First-principles data

When MgCoO2 in R-3m, No. 166 (external pressure of 6 GPa) is calculated with rigid-ion Morse (force field), the volume is 9 Å³ per atom.

We ran PBE+D3(BJ) on CdSn5O6 in Cm, No. 8 and found that its volume is 17 Å³ per atom.

When ordered Rb1.5Li0.5O in Pn-3m, No. 224 is calculated with MACE-MPA-0 (machine-learned potential), the volume is 24 Å³ per atom.

We ran DFT (LDA) on Sc2AlN3 in C2/m, No. 12 and found that its volume is 10 Å³ per atom.